thermal ALD of Ru on Ru(0001) from Ru(tmm)(CO)3, then H2, doses: 10 Pa for 2 s then 100 Pa for 10 s, with 5 s purges, tmm: trimethylenemethane; a mean-field microkinetic model on r²SCAN+rVV10//rev-vdW-DF2 (worse than guessing on published processes) (remark: this model missed its lab check; the model has no sink for the precursor's carbon, so any that stays limits growth; no growth of Ru, with solid C favoured; that may be false, as this functional puts deposition too far uphill); net Ru growth per cycle (100 °C): 0.10 atoms/nm²